First-principles data

At the PET-OMat-S (machine-learned potential) level, tetragonal MnGe$_{2}$ (manganese germanide) (space group I4/mmm) shows an elastic stiffness coefficient c$_{44}$ of 86.36 GPa, a Poisson's ratio (Voigt–Reuss–Hill average) of 0.298, an aggregate compressional wave velocity V$_{P}$ of 5.417 km/s, a transverse elastic wave velocity in the polycrystal of 2.908 km/s and a θ$_{D}$ from elastic constants of 402.0 K.
At the SevenNet-0 (machine-learned potential) level, tetragonal Ca$_{2}$Cs$_{2}$AsSb (space group P4mm) (remark: doubtful: it relaxed to a cell whose proportions differ from the given one's by over 8%) shows an elastic stiffness coefficient c$_{44}$ of 7.37 GPa, a Poisson's ratio (Voigt–Reuss–Hill average) of 0.281, an aggregate compressional wave velocity V$_{P}$ of 2.811 km/s, a transverse elastic wave velocity in the polycrystal of 1.550 km/s and a θ$_{D}$ from elastic constants of 148.4 K.
According to DFT-r2SCAN, rock salt BeO has an elastic stiffness coefficient c$_{44}$ of 324.4 GPa and a Poisson's ratio (Voigt–Reuss–Hill average) of 0.252. In the lab, BeO (P63mc) shows a Poisson's ratio of 0.26 (ceramic).
At the MACE-MPA-0 (machine-learned potential) level, InGa6P5As2 (space group R3m) shows an elastic stiffness coefficient c$_{44}$ of 31.92 GPa, a Poisson's ratio (Voigt–Reuss–Hill average) of 0.285, a Vickers hardness H$_{V}$ from an empirical formula of 5.515 GPa, an aggregate compressional wave velocity V$_{P}$ of 5.235 km/s, a transverse elastic wave velocity in the polycrystal of 2.872 km/s and a θ$_{D}$ from elastic constants of 337.9 K.
At the PET-MAD-S 1.6 (machine-learned potential) level, trigonal AuCuIn$_{2}$Sb$_{4}$ (gold copper indium antimonide) (space group P3m1) shows an elastic stiffness coefficient c$_{44}$ of 13.46 GPa, a Poisson's ratio (Voigt–Reuss–Hill average) of 0.385, an aggregate compressional wave velocity V$_{P}$ of 3.123 km/s, a transverse elastic wave velocity in the polycrystal of 1.349 km/s and a θ$_{D}$ from elastic constants of 154.8 K.
At the PET-OMAD-S (machine-learned potential) level, tetragonal Au-Zn-Al compound Au$_{5}$Zn$_{4}$Al (space group P4/mmm) shows an elastic stiffness coefficient c$_{44}$ of 44.76 GPa and a Poisson's ratio (Voigt–Reuss–Hill average) of 0.434.
At the DFT-r2SCAN level, trigonal Hg$_{2}$BeSe$_{2}$Te (space group P3m1) shows an elastic stiffness coefficient c$_{44}$ of 16.64 GPa, a Poisson's ratio (Voigt–Reuss–Hill average) of 0.338, an aggregate compressional wave velocity V$_{P}$ of 3.293 km/s, a transverse elastic wave velocity in the polycrystal of 1.628 km/s and a θ$_{D}$ from elastic constants of 181.1 K.
At the PET-OMAD-S (machine-learned potential) level, rhombohedral Li-La-Ag compound Li$_{3}$LaAg$_{4}$ (space group R-3m) shows an elastic stiffness coefficient c$_{44}$ of 11.86 GPa, a Poisson's ratio (Voigt–Reuss–Hill average) of 0.373, an aggregate compressional wave velocity V$_{P}$ of 3.011 km/s, a transverse elastic wave velocity in the polycrystal of 1.355 km/s and a θ$_{D}$ from elastic constants of 170.1 K.
At the PET-MAD-S 1.6 (machine-learned potential) level, Al1 As3 B1 In1 (space group P3m1) (ordered, space group P3m1, 50% unlike pairs) shows an elastic stiffness coefficient c$_{44}$ of 38.06 GPa, a maximum zone-centre phonon frequency ω$_{max}$ of the modelled cell of 606.0 cm-1, a relative energy vs. the P3m1 ordering with 33% heteroatomic pairs of -33.75 meV atom⁻¹, a Poisson's ratio (Voigt–Reuss–Hill average) of 0.259, a Vickers hardness H$_{V}$ from an empirical formula of 6.354 GPa and an aggregate compressional wave velocity V$_{P}$ of 5.137 km/s.
At the PET-OMAD-S (machine-learned potential) level, Hf3ZrP4 (space group P3m1) shows an elastic stiffness coefficient c$_{44}$ of 135.7 GPa, a Poisson's ratio (Voigt–Reuss–Hill average) of 0.279, an aggregate compressional wave velocity V$_{P}$ of 5.293 km/s, a transverse elastic wave velocity in the polycrystal of 2.929 km/s and a θ$_{D}$ from elastic constants of 372.8 K.
At the MACE-MPA-0 (machine-learned potential) level, trigonal Li-Ag compound Li$_{7}$Ag$_{2}$ (space group P-31m) shows an elastic stiffness coefficient c$_{44}$ of 8.31 GPa, a Poisson's ratio (Voigt–Reuss–Hill average) of 0.357, an aggregate compressional wave velocity V$_{P}$ of 3.681 km/s, a transverse elastic wave velocity in the polycrystal of 1.736 km/s and a θ$_{D}$ from elastic constants of 222.9 K.
At the PET-OMat-S (machine-learned potential) level, Y5Cu4Al (space group P4/mmm) (on the lattice of Sc5Cu4Al) shows an elastic stiffness coefficient c$_{44}$ of 70.04 GPa, a Poisson's ratio (Voigt–Reuss–Hill average) of 0.354, an aggregate compressional wave velocity V$_{P}$ of 5.490 km/s, a transverse elastic wave velocity in the polycrystal of 2.608 km/s and a θ$_{D}$ from elastic constants of 335.6 K.
According to SevenNet-l3i5 (machine-learned potential), tetragonal V-Cu-Pd compound V$_{2}$Cu$_{5}$Pd (space group P-4m2) has an elastic stiffness coefficient c$_{44}$ of 63.63 GPa, a Poisson's ratio (Voigt–Reuss–Hill average) of 0.379, an aggregate compressional wave velocity V$_{P}$ of 4.782 km/s, a transverse elastic wave velocity in the polycrystal of 2.108 km/s and a θ$_{D}$ from elastic constants of 302.1 K.
At the EAM (force field) level, Co5NiCu (space group I4mm) shows an elastic stiffness coefficient c$_{44}$ of 101.1 GPa, a Poisson's ratio (Voigt–Reuss–Hill average) of 0.329, an aggregate compressional wave velocity V$_{P}$ of 5.369 km/s, a transverse elastic wave velocity in the polycrystal of 2.712 km/s and a θ$_{D}$ from elastic constants of 404.5 K.
At the PET-MAD-S 1.6 (machine-learned potential) level, hexagonal Sr-Ag-Pb compound SrAgPb (space group P-62m) (remark: doubtful: it relaxed to a cell whose proportions differ from the given one's by over 8%) shows an elastic stiffness coefficient c$_{44}$ of 20.27 GPa, a Poisson's ratio (Voigt–Reuss–Hill average) of 0.339, an aggregate compressional wave velocity V$_{P}$ of 2.638 km/s, a transverse elastic wave velocity in the polycrystal of 1.304 km/s and a θ$_{D}$ from elastic constants of 142.4 K.
At the SevenNet-l3i5 (machine-learned potential) level, rhombohedral Al$_{3}$InAsSb$_{3}$ (space group R3m) shows an elastic stiffness coefficient c$_{44}$ of 15.76 GPa, a Poisson's ratio (Voigt–Reuss–Hill average) of 0.336, a Vickers hardness H$_{V}$ from an empirical formula of 2.710 GPa, an aggregate compressional wave velocity V$_{P}$ of 4.074 km/s, a transverse elastic wave velocity in the polycrystal of 2.026 km/s and a θ$_{D}$ from elastic constants of 217.4 K.
According to DFT (LDA), rock salt ScSb (space group Fm-3m) has an elastic stiffness coefficient c$_{44}$ of 24.68 GPa, a Poisson's ratio (Voigt–Reuss–Hill average) of 0.278, an aggregate compressional wave velocity V$_{P}$ of 4.756 km/s, a transverse elastic wave velocity in the polycrystal of 2.637 km/s and a θ$_{D}$ from elastic constants of 304.6 K.
At the DFT-r2SCAN level, cubic double perovskite OsCdBa$_{2}$O$_{6}$ shows an elastic stiffness coefficient c$_{44}$ of 51.40 GPa, a highest spin magnetic moment among all atomic sites of 1.402 μB, a Poisson's ratio (Voigt–Reuss–Hill average) of 0.324, an aggregate compressional wave velocity V$_{P}$ of 5.173 km/s, a transverse elastic wave velocity in the polycrystal of 2.640 km/s and a θ$_{D}$ from elastic constants of 360.6 K.
At the SevenNet-0 (machine-learned potential) level, tetragonal Hf-Cr-Ni compound Hf$_{2}$CrNi (space group P4/mmm) shows an elastic stiffness coefficient c$_{44}$ of 18.38 GPa, a Poisson's ratio (Voigt–Reuss–Hill average) of 0.414, an aggregate compressional wave velocity V$_{P}$ of 4.046 km/s, a transverse elastic wave velocity in the polycrystal of 1.547 km/s and a θ$_{D}$ from elastic constants of 206.6 K.
At the PET-OMat-S (machine-learned potential) level, tetragonal NiPtGeSi (space group P4mm) shows an elastic stiffness coefficient c$_{44}$ of 58.20 GPa and a Poisson's ratio (Voigt–Reuss–Hill average) of 0.362.
At the PET-OMat-S (machine-learned potential) level, tetragonal Ti$_{2}$Ge (titanium germanide) (space group I4/mcm) shows an elastic stiffness coefficient c$_{44}$ of 105.1 GPa, a Poisson's ratio (Voigt–Reuss–Hill average) of 0.232, an aggregate compressional wave velocity V$_{P}$ of 6.510 km/s, a transverse elastic wave velocity in the polycrystal of 3.848 km/s and a θ$_{D}$ from elastic constants of 499.5 K.
According to PET-OMat-S (machine-learned potential), rhombohedral BaTiP$_{2}$ (barium titanium phosphide) (space group R-3m) has an elastic stiffness coefficient c$_{44}$ of 54.57 GPa, a Poisson's ratio (Voigt–Reuss–Hill average) of 0.264, an aggregate compressional wave velocity V$_{P}$ of 5.212 km/s, a transverse elastic wave velocity in the polycrystal of 2.950 km/s and a θ$_{D}$ from elastic constants of 343.5 K.
According to PET-OMat-S (machine-learned potential), tetragonal Nb$_{3}$Si$_{2}$ (niobium silicide) (space group P4/mbm) has an elastic stiffness coefficient c$_{44}$ of 109.8 GPa, a Poisson's ratio (Voigt–Reuss–Hill average) of 0.286, an aggregate compressional wave velocity V$_{P}$ of 6.720 km/s, a transverse elastic wave velocity in the polycrystal of 3.678 km/s and a θ$_{D}$ from elastic constants of 483.6 K.
At the PET-OMat-S (machine-learned potential) level, hexagonal Mo-Ni compound MoNi$_{7}$ (space group P-6m2) shows an elastic stiffness coefficient c$_{44}$ of 65.46 GPa, a Poisson's ratio (Voigt–Reuss–Hill average) of 0.329, an aggregate compressional wave velocity V$_{P}$ of 5.907 km/s, a transverse elastic wave velocity in the polycrystal of 2.983 km/s and a θ$_{D}$ from elastic constants of 443.7 K.